Computed values

WCr, (001) film, about 12 Å thick, with Ta for the outermost W; PBEsol; density of states within about 0.2 eV of the Fermi level: 1.202 states/eV per atom
Pt6Ni5Si (space group Cmmm), (010) surface, 11.5 Å film; r2SCAN; mean distance to the nearest neighbour: 2.551 Å; distance between the film's outermost nuclei: 9.962 Å; shortest distance between two atoms: 2.514 Å
AgCa$_{4}$CuN$_{2}$ (0 1 0) surface (space group Amm2, #38), 3.5 Å film; r2SCAN; ionization energy: 2.60 eV
Mn$_{3}$O$_{6}$W (space group R$\bar{3}$, #148); PBEsol (remark: not the ground state; doubtful: two programs disagree under PBEsol); reflectance at 589 nm: 17.26 %; extinction coefficient at 589 nm: 0.890; extinction coefficient at 193 nm: 1.345
ZrNi4Ag (space group F-43m), neutral Zr vacancy, 24-atom cell, from the pure elements; PBEsol; formation energy: 5.37 eV
BH$_{3}$Na (space group P$\bar{1}$, #2); PBEsol; transverse speed of sound in a polycrystal: 2.746 km/s; elastic Debye temperature: 434.8 K
Li2CuAs (space group P-3m1), Na substituting for Li, 1 in 36; HSE06; substitution energy: 0.79 eV
CrB-type scandium monosilicide (space group Cmcm, #63), hafnium substitutional on scandium, 1 in 14; MACE-MPA-0 (machine-learned potential); substitution energy: 0.06 eV
CsHgLiTe$_{2}$ (space group I$\bar{4}$m2, #119), manganese substitutional on lithium, 1 in 5; PBE0 (remark: doubtful: the moment doesn't fit the electron count, so bands are partly filled on this k-mesh); calculated widest gap near the Fermi level: 1.348 eV; calculated gap between filled and empty levels: 0.000 eV; net spin moment of the cell: 4.75 μB; largest spin moment on one atom: 4.471 μB
Si$_{3}$Y$_{5}$ (space group P6$_{3}$/mcm, #193), sodium substitutional on yttrium (15-fold site), 1 in 20; r2SCAN+SOC; density of states within about 0.4 eV of the Fermi level: 0.555 states/eV per atom
GaSnTi$_{4}$ (space group P$\bar{6}$m2, #187), germanium substitutional on gallium, 1 in 6; r2SCAN+SOC; density of states within about 0.4 eV of the Fermi level: 0.848 states/eV per atom
Br$_{6}$Cs$_{2}$Mo (space group Fm$\bar{3}$m, #225), sulfur substitutional on bromine, 1 in 24; LDA+SOC; density of states within about 0.4 eV of the Fermi level: 0.388 states/eV per atom; net spin moment of the cell: 6.97 μB; largest spin moment on one atom: 1.652 μB; largest orbital moment on one atom, in size: 0.223 μB